Co3Cu8 (C2/m, monoclinic) by SevenNet-l3i5 (machine-learned potential) → bulk modulus K 190 GPa
Au3SiTe4 (I-42m, tetragonal) by PET-OMat-S (machine-learned potential) → bulk modulus K 52 GPa
Ge5SnS5Se (P3m1, trigonal) by MACE-MPA-0 (machine-learned potential) → bulk modulus K 37 GPa
Sn3O4 (Pbam) by PBEsol → bulk modulus K 42 GPa
RuPdAs (F-43m) by PET-OMat-S (machine-learned potential) → bulk modulus K 173 GPa
BaSrHgPb (F-43m, cubic) by PBEsol → bulk modulus K 31 GPa
KVCl6 (F-43m, cubic) by SevenNet-0 (machine-learned potential) → bulk modulus K 9 GPa
LaCr7O12 (Im-3, cubic) by MACE-MPA-0 (machine-learned potential) → bulk modulus K 205 GPa
ScHfBi (I4/mmm, tetragonal) by PET-OMAD-S (machine-learned potential) → bulk modulus K 80 GPa
SrAgIn (P-62m, hexagonal) by PBEsol → bulk modulus K 45 GPa
Cu2HgSnTe4 (I-4, tetragonal) by PET-MAD-S 1.6 (machine-learned potential) → bulk modulus K 47 GPa
ZrTi4Te10 (P-3m1) by r²SCAN+D3(BJ) → bulk modulus K 32 GPa
LiSnNO (Pmmn, orthorhombic) by MACE-MPA-0 (machine-learned potential) → bulk modulus K 110 GPa
Ta4Hf5 (P-3m1) by SevenNet-0 (machine-learned potential) → bulk modulus K 134 GPa
Y2Pt10Zn3Ga (Amm2, orthorhombic) by PET-OMat-S (machine-learned potential) → bulk modulus K 171 GPa
Hf6Ga2C (P4/mmm, tetragonal), using the Ti6Ga2C cell parameters by PET-OMat-S (machine-learned potential) → bulk modulus K 262 GPa
CsRbCaFeH6 (P3m1, trigonal) by PET-OMat-S (machine-learned potential) → bulk modulus K 17 GPa
NiCu4Ag4 (I4/mmm, tetragonal) by PET-OMat-S (machine-learned potential) → bulk modulus K 117 GPa
fcc Ir by MACE-MPA-0 (machine-learned potential) → bulk modulus K 447 GPa [expt.: bulk modulus 373 GPa (fcc, 298 K, from single-crystal elastic constants)]
TiSHBr (R3m, rhombohedral) by SevenNet-l3i5+D3(BJ) (machine-learned potential) → bulk modulus K 55 GPa
Sr2InBi5 (I4/mmm, tetragonal) by HSE06 → bulk modulus K 43 GPa
Sc3Cu2Cd (P4/mmm, tetragonal) by HSE06 → bulk modulus K 81 GPa
Hf3TiP4 (P2/c, monoclinic) by MACE-MPA-0 (machine-learned potential) → bulk modulus K 129 GPa
LaCoZn3 (Pm-3m, cubic) by SevenNet-l3i5 (machine-learned potential) → bulk modulus K 82 GPa